Computed values

formula; case; functional; remark; result
F_O in amorphous In-Ga-Zn-O (In:Ga:Zn = 1:3:2); charge -1, as a fluoride ion, with two electrons trapped near it, with F bonded to Ga at 2.00 Å, Zn at 2.19 Å, Zn at 2.20 Å, Zn at 2.37 Å; r2SCAN; a learned potential made the glass; "highest harmonic LVM wavenumber of the defect in a rigid host 348 1/cm; net Bader charge of that fluorine atom -0.81 e"
substitutional F on the O site in amorphous In-Ga-O (In:Ga = 1:5); averaged over sites, EF = CBM, ½F2 and ½O2 references; HISS; "a learned potential made the glass; not checked against measurements; some of its traps are shallow in r2SCAN, and may ionise in a larger cell"; E_form, charge state -1 0.51 eV
SiO2 on the polar faces of 4H-SiC; "interstitial C (charge -1; spin moment 1 μB; 2.2 Å into the 4H-SiC from the interface at the C face (000-1) of 4H-SiC; nearest its centre are C at 0.0 Å, C at 1.5 Å and C at 1.5 Å) in a stack"; PBEsol on HSE06 geometries; "atoms' shifts narrowly missed their lab check; one small model of the interface"; "defect-induced initial-state C 1s binding-energy shift for one atom 1.5 Å from the defect center (lower-valued of 2 site types at that distance) -2.06 eV; initial-state contribution to the defect-induced C 1s binding-energy shift ΔEB of an individual atom 1.5 Å from the defect center (algebraically higher of 2 distinct shifts at that distance) -0.25 eV; defect-induced initial-state Si 2p binding-energy shift for one atom 2.0 Å from the defect center (lower-valued of 2 site types at that distance) -0.51 eV; initial-state contribution to the defect-induced Si 2p binding-energy shift ΔEB of an individual atom 2.0 Å from the defect center (algebraically higher of 2 distinct shifts at that distance) -0.21 eV; initial-state Si 2p binding energy shift due to the defect, for a single atom 2.5 Å from the defect centre -0.63 eV; defect-induced initial-state C 1s binding-energy shift for one atom 2.6 Å from the defect center (lower-valued of 2 site types at that distance) -0.86 eV"
amorphous form of InGaZnO4; "O atom (bonded to 1 In, 1 Ga and 2 Zn; 2.97 Å from the defect) at an O vacancy holding one H (charge +1; as H on metal; the missing O was bonded to 1 In and 2 Zn; nearest metals Zn at 2.0 Å, In at 2.1 Å, Zn at 2.3 Å, Ga at 2.8 Å and Ga at 3.0 Å)"; r2SCAN; "such values missed their lab check; a learned potential made the glass"; "¹⁷O quadrupole coupling constant (C_Q) 3.51 MHz; electric field gradient asymmetry parameter 0.38"